First-principles data

DFT (PBEsol) gives the (11-20) surface of VGe2Sb (R3m) (3.6 Å film) an electron affinity of 4.5 eV.
r2SCAN meta-GGA gives a (11-20) surface slab of CdZn3S4 (ca. 8 Å thick, in the ordered crystal's own setting, outermost S sites occupied by O) an electron affinity of 3.8 eV.
DFT-LDA gives the (010) surface of CsNC (Amm2) (8.6 Å film) an electron affinity of 1.6 eV.
DFT (PBE) gives the (11-20) facet of pilsenite (Bi4Te3) (8.9 Å thick layer) an electron affinity of 4.0 eV.